formula  system  method  remark  transition level above valence band of 4H-SiC (+2/+1) [eV]  transition level above valence band of 4H-SiC (+1/0) [eV]
Si_C near the nitrided SiO₂/4H-SiC(112̄0) heterointerface  on the 4H-SiC side, 3.8 Å from interface 2, site with 4 Si nearest neighbors  HISS  one site in one model; the same calculation in HSE06 missed its lab check  0.15  0.65